Within transition-state theory on rev-vdW-DF2//r²SCAN+rVV10, the reaction BH3(g) → BH2* + H* (dissociative adsorption) at two bonded surface atoms (bare Ge and bare Ge) on otherwise hydrogen-covered germanium (110) surface (A = 1.36 nm² per surface cell) (remark: r2SCAN+rVV10 missed its lab check on barriers) is found to have a log k (base 10, s⁻¹) relative to the beginning of the reaction pathway, T = 300 °C of 9.5, a log k (base 10, s⁻¹) relative to the beginning of the reaction pathway, T = 400 °C of 9.9 and a log k (base 10, s⁻¹) relative to the beginning of the reaction pathway, T = 500 °C of 10.2.

Within transition-state theory on HSE06-D3(BJ)//r²SCAN+rVV10, the reaction N-MoF5* + NH3 → N-MoF4(NH2)* + HF (co-reactant's ligand exchange; following N-H* + MoF6 → N-MoF5* + HF; the grafted Mo is bonded to one N of the surface; one surface proton has also moved) on β-Si3N4(0001) terminated with 6.0 NH2 and 6.0 NH groups per nm² (A = 1.50 nm² per surface cell) (remark: r2SCAN+rVV10 missed its lab check on barriers; the products lie above the transition state; the saddle may be that of another motion) is found to have a log10 of the surface reaction rate constant in s⁻¹, starting from the adsorbed state, at 300 °C of 4.7 and a log10 of the surface reaction rate constant in s⁻¹, starting from the adsorbed state, at 400 °C of 5.6.

Within transition-state theory on r²SCAN+rVV10, the reaction Ge (adatom) + Si (top layer) → Ge (top layer) + Si (adatom) (an adatom's exchange into the top layer) on clean Si(001)-2×1, strained by +3.0% in its plane (2.51 nm² cell) (remark: not checked against measurements; a bare dimer is flat rather than buckled in some state; on this stretched face a flat dimer may be lower) is found to have a log k (base 10, s⁻¹) relative to the beginning of the reaction pathway, T = 400 °C of 2.8, a log k (base 10, s⁻¹) relative to the beginning of the reaction pathway, T = 600 °C of 5.2, a log k (base 10, s⁻¹) relative to the beginning of the reaction pathway, T = 800 °C of 6.7 and a log k (base 10, s⁻¹) relative to the beginning of the reaction pathway, T = 1000 °C of 7.7.

Within transition-state theory on r²SCAN+rVV10, the reaction O-Si(nPr)(OMe)2* + H2O + H2O → O-Si(nPr)(OH)(OMe)* + MeOH + H2O (co-reactant's ligand exchange; following O-H* + Si(nPr)(OMe)3 → O-Si(nPr)(OMe)2* + MeOH; the grafted Si is bonded to one O of the surface) on α-cristobalite SiO2(101) surface with a single-silanol density of 4.9 nm⁻² (A = 1.63 nm² per surface cell) (remark: this method missed its lab check on barriers) is found to have a log10 of the surface reaction rate constant in s⁻¹, starting from the adsorbed state, at 100 °C of -5.9, a log10 of the surface reaction rate constant in s⁻¹, starting from the adsorbed state, at 200 °C of -2.2, a log10 of the surface reaction rate constant in s⁻¹, starting from the adsorbed state, at 300 °C of 0.1 and a log10 of the surface reaction rate constant in s⁻¹, starting from the adsorbed state, at 400 °C of 1.8.